Within DFT-r2SCAN, Hg2SnSiP4 (Aem2) (remark: doubtful: the gap is so narrow that the bands may be inverted) is found to have a mean electron mass of 0.06 m_e.
Within TASK, GeBr$_4$ (I$\bar{4}$2m, No. 121) (at p = 6 GPa) is found to have a mean electron mass of 0.72 m_e.
Na2PuCl6 (C2/m) was studied in DFT-HSE06 (remark: doubtful), where its mean electron mass equals 7.46 m_e.
Within WC, Rb$_2$LiCrI$_6$ (P$\bar{3}$m1, No. 164) (remark: doubtful) is found to have a mean electron mass of 0.99 m_e.